Simulation summary

Compound, Symmetry, Case, Theory, Remark, Formation energy per atom [eV/atom]
VSe5, "Cmcm, No. 63", "two-dimensional structure, thickness 1 layer", r2SCAN+rVV10, doubtful: it includes the strain energy of another functional's geometry, -0.35
Sb2SeTe2, "P2/m, No. 10", "two-dimensional structure, thickness 1 layer", DFT-LDA, doubtful: it includes the strain energy of another functional's geometry, -0.09
InAl3P2As2, "R3m, No. 160", -, vdW-DF3-opt1, doubtful: it includes the strain energy of another functional's geometry, -0.46
TiRu3Al2, "Cmmm, No. 65", -, PET-MAD-S 1.6 (machine-learned potential), -, -0.78
Cs2Rb2K4Pd3PtTe8, P1, -, SCAN+rVV10, doubtful: it includes the strain energy of another functional's geometry, -0.92
InNiF6, "R-3, No. 148", -, r2SCAN meta-GGA, -, -2.33
Fe2Ni5, "C2/m, No. 12", -, DFT (PBEsol), -, -0.03
scheelite-type yttrium orthoarsenate, -, -, r2SCAN meta-GGA, -, -2.66
BaScAuTe3, P21/m, -, mBEEF, doubtful: it includes the strain energy of another functional's geometry, -1.31
Sc4SnBiN2, "P-6m2, No. 187", -, HSE06 hybrid DFT, doubtful: it includes the strain energy of another functional's geometry, -1.30
Ni2Fe2Co2Pd, "Pm, No. 6", -, DFT (PBEsol), -, 0.07
Cd3ZnS2Se2, "Amm2, No. 38", -, DFT-LDA, doubtful: it includes the strain energy of another functional's geometry, -0.53